Calculated properties

When the reaction Si2H6(g) + Cl* → SiH3* + SiH3Cl(g) (exchange with a surface group; the two bonds swap partners) at a surface Si atom on Cl-covered Si(001)-2×1 (2.36 nm² cell) is calculated with RPBE//r2SCAN+rVV10 (remark: not checked against measurements), the binding energy before reaction (negative if bound) is 0.13 eV, the reaction energy from separated reactants to separated products is -0.12 eV and the reaction energy from separated reactants to adsorbed products, before desorption is 1.06 eV.

When the etch step (*O)3SiF + HCl(g) → (*O)2SiClF + *OH (HCl breaking the Si-O back bond) on amorphous SiO<sub>2</sub> surface bearing 1.4 free OH groups per square nanometer (Si site with initial bond lengths Si-F 1.58 Å and Si-O 1.62, 1.64, 1.66 Å, breaking the 1.66 Å bond, 1.45 nm² cell) is calculated with HSE06-D3(BJ)//r2SCAN+rVV10 (remark: not checked against measurements; one patch of a glass that a learned potential made; one site of one small amorphous model; the surface is metastable, as it has a lower form), the binding energy of the reactant to the surface (negative if bound) is -0.33 eV, the ΔE<sub>rxn</sub> from isolated reactants to product is -1.22 eV and the relative energy of the product at the best site found (separated reactants as zero) is -1.33 eV.

When the reaction SiH4(g) + H* → SiH3* + H2(g) (exchange with a surface group; the molecule's Si atom gives one of its own H atoms to the leaving group, and takes the surface's) at a surface Si atom on H-passivated Si(001)-(2×1) with one Ge atom immediately below the reaction site (in-plane supercell area 2.36 nm²) is calculated with RPBE//r2SCAN+rVV10 (remark: not checked against measurements), the binding energy before reaction (negative if bound) is 0.18 eV, the reaction energy from separated reactants to separated products is 0.01 eV, the reaction energy from separated reactants to adsorbed products, before desorption is 0.06 eV and the product desorption energy is -0.05 eV.

We ran RPBE//r2SCAN+rVV10 on the reaction Ga(CH3)3(g) + H* → Ga(CH3)2* + CH4(g) (exchange with a surface group; the molecule's C atom bonds to the surface group's H atom, and the rest of the molecule stays on the surface) at a surface N atom on H-covered GaN(000-1) (H on three top atoms in four, 1.05 nm² cell) (remark: not checked against measurements) and found that its binding energy before reaction (negative if bound) is -0.43 eV, its reaction energy from separated reactants to separated products is -0.26 eV, its reaction energy from separated reactants to adsorbed products, before desorption is -0.14 eV and its product desorption energy is -0.12 eV.

We ran HSE06-D3(BJ)//r2SCAN+rVV10 on the etch step (*Ge)2(*GeCl)GeCl + Cl2(g) → (*Ge)2GeCl2 + *GeCl2 (Cl2 breaking the Ge-Ge dimer bond) on Cl-terminated Ge(100)-(2×1), one Cl per dimer atom (1.28 nm² slab cell) (remark: not checked against measurements) and found that its initial-state adsorption energy E<sub>ads</sub> (negative values indicate binding) is -0.20 eV and its reaction energy referenced to the separated reactants is -1.60 eV.

When the ligand transfer F* + HCl → Cl* + HF, which hands Cl to a top Al atom (originally bonded to 5 F) on α-AlF<sub>3</sub>, (11-20) surface (1.39 nm² slab cell) is calculated with HSE06-D3(BJ)//r2SCAN+rVV10 (remark: not checked against measurements), the initial-state adsorption energy E<sub>ads</sub> (negative values indicate binding) is -0.76 eV, the reaction energy from the separated reactants to the separated products is 0.18 eV, the reaction energy from the separated reactants to the adsorbed products, before desorption is -0.93 eV and the E<sub>des</sub> of the gaseous product is 1.12 eV.

When the reaction NH2(g) + H* → NH3(g) (abstraction by a radical) at a surface C atom at a step's edge on bilayer-stepped 4H-SiC(0001):H surface (in-plane supercell area 2.62 nm²) is calculated with RPBE//r2SCAN+rVV10 (remark: not checked against measurements), the binding energy before reaction (negative if bound) is 0.00 eV, the reaction energy from separated reactants to separated products is -0.51 eV, the reaction energy from separated reactants to adsorbed products, before desorption is -0.48 eV and the product desorption energy is -0.03 eV.

We ran RPBE//r2SCAN+rVV10 on the etch step (*N)2(*NH)SiF + HF(g) → (*N)2SiF2···*NH2 (HF adding across the Si-N back bond (to *NH), with a neighbouring group of the surface as the proton's relay) on β-Si<sub>3</sub>N<sub>4</sub>(0001) with a mixed termination of 6.0 OH nm⁻² and 6.0 NH nm⁻² (A<sub>cell</sub> = 1.50 nm²) (remark: not checked against measurements; the surface is metastable, as it has a lower form) and found that its binding energy of the reactant to the surface (negative if bound) is -0.26 eV and its ΔE<sub>rxn</sub> from isolated reactants to product is 0.81 eV.

We ran RPBE//r2SCAN+rVV10 on the reaction Al(CH3)3(g) → Al(CH3)2* + CH3* (dissociative adsorption; Al(CH3)2 goes to the N atom and CH3 to the In atom) at two bonded surface atoms (bare In and bare N) on clean InN(10-10) surface (in-plane supercell area 1.61 nm²) (remark: not checked against measurements) and found that its binding energy before reaction (negative if bound) is -0.95 eV and its energy of reaction, from isolated reactants to product is -1.65 eV.

We ran rev-vdW-DF2//r2SCAN+rVV10 on the ligand transfer F* + SiBr4 → Br* + SiFBr3, which hands Br to a top Hf atom (originally bonded to 5 F and 1 O) on amorphous HfO2 with 6.7 F per nm² (1.19 nm² cell) (remark: not checked against measurements; one patch of a glass that a learned potential made; the surface is metastable, as it has a lower form) and found that its initial-state adsorption energy E<sub>ads</sub> (negative values indicate binding) is -0.59 eV, its reaction energy from the separated reactants to the separated products is -0.20 eV, its reaction energy from the separated reactants to the adsorbed products, before desorption is -0.65 eV and its E<sub>des</sub> of the gaseous product is 0.45 eV.

We ran rev-vdW-DF2//r2SCAN+rVV10 on the reaction NH3 → NH2* + H* (dissociative adsorption) on clean (0001) facet of α-phase Al<sub>2</sub>O<sub>3</sub> (in-plane supercell area 1.37 nm²) (remark: not checked against measurements) and found that its binding energy before reaction (negative if bound) is -1.67 eV, its energy of reaction, from isolated reactants to product is -0.83 eV and its energy change from the separated reactants to the product, at the best site located is -1.07 eV.

When the reaction CH3(g) + H* → CH4(g) (abstraction by a radical) at a surface P atom on H-covered 2×2 In<sub>0.5</sub>Ga<sub>0.5</sub>P(001) surface (one hydrogen atom per dimer, 1.28 nm² surface cell) is calculated with HSE06-D3(BJ)//r2SCAN+rVV10 (remark: not checked against measurements; one random arrangement of the alloy), the binding energy before reaction (negative if bound) is -0.15 eV, the reaction energy from separated reactants to separated products is -1.37 eV, the reaction energy from separated reactants to adsorbed products, before desorption is -1.57 eV and the product desorption energy is 0.20 eV.

We ran rev-vdW-DF2//r2SCAN+rVV10 on the etch step CH2F2(g) → CH2F (on 1 O and 1 Ti) + F (on 1 Ti) (CH2F2 breaking its C-F bond) on clean rutile TiO<sub>2</sub>(110) surface (1.15 nm² slab cell) (remark: not checked against measurements; sensitive to the slab's thickness) and found that its initial-state adsorption energy E<sub>ads</sub> (negative values indicate binding) is -0.61 eV and its reaction energy referenced to the separated reactants is -1.77 eV.

When the ligand transfer O* + NbCl5 → O-NbCl4* + Cl*, which hands Cl to a top Zn atom (originally bonded to 3 O) on wurtzite-type ZnO(10-10), clean surface (1.34 nm² slab cell) is calculated with RPBE//r2SCAN+rVV10 (remark: not checked against measurements), the initial-state adsorption energy E<sub>ads</sub> (negative values indicate binding) is -1.76 eV, the reaction energy referenced to the separated reactants is -2.26 eV and the product energy relative to the isolated reactants, at the most favourable site found is -2.23 eV.

We ran ωB97M-V//r2SCAN+rVV10 on the ligand transfer O* + SF4 → O-SF3* + F*, which hands F to a top Mo atom (originally bonded to 6 O) on clean (010) facet of α-MoO<sub>3</sub> (1.29 nm² slab cell) (remark: not checked against measurements; the slab may be too thin) and found that its initial-state adsorption energy E<sub>ads</sub> (negative values indicate binding) is -0.35 eV, its reaction energy referenced to the separated reactants is 0.55 eV and its product energy relative to the isolated reactants, at the most favourable site found is 0.38 eV.

We ran rev-vdW-DF2//r2SCAN+rVV10 on the reaction PH3(g) → PH2* + H* (dissociative adsorption; PH2 goes to the Si atom and H to the Ga atom) at the two atoms of one dimer (bare Si and bare Ga) on clean (001) surface of silicon with 2×1 periodicity (in-plane supercell area 2.36 nm²) (remark: not checked against measurements; the adsorbed state is at another site) and found that its binding energy before reaction (negative if bound) is -1.05 eV.

We ran HSE06-D3(BJ)//r2SCAN+rVV10 on the reaction Ga(C2H5)3(g) → Ga(C2H5)2* + C2H5* (dissociative adsorption; Ga(C2H5)2 goes to the P atom and C2H5 to the In atom) at the two atoms of one dimer (bare In and bare P) on clean InP(001)-2×4 with mixed dimers (2.77 nm² cell) (remark: not checked against measurements) and found that its binding energy before reaction (negative if bound) is -1.27 eV and its energy of reaction, from isolated reactants to product is -1.58 eV.